{"compound": "B2 CoFe", "space_group": "Pm-3m", "experiment": "ordered moment = 2.9 μB (for Fe)", "method": "WC", "mean density of states in a window of roughly ±0.2 eV centred on EF [states/eV per atom]": 0.679, "Fermi velocity averaged over the Fermi surface [10⁵ m/s]": 4.013, "near-EF spin polarization [%]": -54.49, "largest local spin magnetic moment μ_spin [Bohr magnetons]": 2.765}
{"compound": "orthorhombic SrPbZr2O6", "space_group": "Pmm2", "system": "on the lattice of CaPbZr2O6", "method": "PBEsol", "calculated direct band gap [eV]": 3.506}
{"compound": "cubic Cs2AgSbBr6", "system": "-3% biaxial strain in the (001) plane", "method": "PBEsol", "mean atomic volume [Å³/atom]": 32.8}
{"compound": "double perovskite MgBa2TeO6", "method": "PBE", "Voigt-Reuss-Hill Poisson ratio ν_VRH": 0.241, "longitudinal acoustic velocity (polycrystalline average) [km/s]": 5.737, "polycrystalline shear wave velocity [km/s]": 3.353, "ΘD (elastic) [K]": 461.1}
{"compound": "orthorhombic Ru7Ni3", "space_group": "Amm2", "system": "+0.8% biaxial strain in the (100) plane", "method": "PBE", "mean atomic volume [Å³/atom]": 13.1}
{"compound": "fluorite-type BaBr2", "space_group": "Fm-3m", "method": "PBEsol", "Voigt-Reuss-Hill Poisson ratio ν_VRH": 0.335, "longitudinal acoustic velocity (polycrystalline average) [km/s]": 3.058, "polycrystalline shear wave velocity [km/s]": 1.524, "ΘD (elastic) [K]": 153.4}
{"compound": "rhombohedral InGa6As2Sb5", "space_group": "R3m", "method": "PBE+D3", "mean atomic volume [Å³/atom]": 28.8}
{"compound": "hexagonal PtNi", "space_group": "P-6m2", "method": "PBEsol", "c-axis unscreened plasma energy [eV]": 4.987, "ρ0λ averaged over transport directions [10⁻¹⁶ Ω m²]": 5.689, "product of resistivity and electron mean free path in the ab plane [10⁻¹⁶ Ω m²]": 5.423, "product of resistivity and electron mean free path along the c direction [10⁻¹⁶ Ω m²]": 6.310}
{"compound": "GaS", "system": "2D sheet, -1.6% uniaxial strain along a shortest lattice vector", "method": "PW91", "conduction band minimum below the vacuum level [eV]": 4.00}
{"compound": "tetragonal Ti2RuFe", "space_group": "P4/mmm", "method": "PBEsol", "mean atomic volume [Å³/atom]": 13.3}
{"compound": "orthorhombic Mg2CdO3", "space_group": "Immm", "system": "+3% biaxial strain in the (001) plane", "method": "optB88-vdW", "hole eff. mass (directional harmonic avg.) [m0]": 1.259, "strain-induced change in total energy [meV atom⁻¹]": 17.81, "direction-averaged in-plane stress σip (positive for tension) [GPa]": 8.107}
{"compound": "tetragonal NaBiHf2O6", "space_group": "P4mm", "method": "GW (G₀W₀@PBE)", "calculated direct band gap [eV]": 3.854}
{"compound": "cubic TiMoPt4", "space_group": "F-43m", "method": "PBE", "mean density of states in a window of roughly ±0.2 eV centred on EF [states/eV per atom]": 0.982, "near-EF spin polarization [%]": -14.86, "largest local spin magnetic moment μ_spin [Bohr magnetons]": 0.821}
{"compound": "monoclinic WTaS3Se", "space_group": "Pm", "method": "PBE+D3(BJ)", "avg. NN distance at the Ta site (6 neighbors) [angstrom]": 2.482}
{"compound": "tetragonal TlGaS2", "space_group": "I4/mcm", "method": "PET-OMAD-S (machine-learned potential)", "mean atomic volume [Å³/atom]": 22.9}
{"compound": "tetragonal Cs2SnZnBr6", "space_group": "I4/m", "method": "LAK", "remark": "doubtful: it includes the strain energy of another functional's geometry", "formation energy [eV atom⁻¹]": -1.54}
{"compound": "GeSSe", "system": "sheet, +2.4% uniaxial strain in its plane, at right angles to a shortest lattice vector, other dimensions held", "method": "PW91", "remark": "doubtful: the gap is so narrow that the bands may be crossed or inverted", "calculated direct band gap [eV]": 0.699}
{"compound": "tetragonal ordered Mg0.5Cd0.5Te", "space_group": "P-4m2", "system": "-2.4% uniaxial strain along [001]", "method": "GLLB-SC", "calculated band gap Eg [eV]": 2.49}
{"compound": "monoclinic Zn6SSe5", "space_group": "Cm", "method": "r²SCAN", "formation energy [eV atom⁻¹]": -0.86}
{"compound": "trigonal ordered In0.5Ga0.5Sb", "space_group": "P3m1", "method": "PBE", "remark": "doubtful", "elastic constant C44 [GPa]": 18.30, "Voigt-Reuss-Hill Poisson ratio ν_VRH": 0.261, "estimated Vickers hardness (empirical correlation) [GPa]": 3.386, "longitudinal acoustic velocity (polycrystalline average) [km/s]": 3.604, "polycrystalline shear wave velocity [km/s]": 2.049, "ΘD (elastic) [K]": 210.8}
{"compound": "tetragonal TiWO5", "space_group": "I4mm", "system": "on the lattice of SnWO5", "method": "LDA+U", "remark": "doubtful", "electron band mass [m0]": 0.40}
{"compound": "thiospinel MgCr2S4", "system": "at 5 GPa", "method": "PBE", "largest local spin magnetic moment μ_spin [Bohr magnetons]": 2.885}
{"compound": "trigonal Lu2ScIn9", "space_group": "P-3m1", "method": "MS2", "remark": "doubtful: it includes the strain energy of another functional's geometry", "formation energy [eV atom⁻¹]": -0.39}
{"compound": "rhombohedral TiSi4C5", "space_group": "R3m", "system": "at 6 GPa", "method": "r²SCANh", "calculated direct band gap [eV]": 2.388}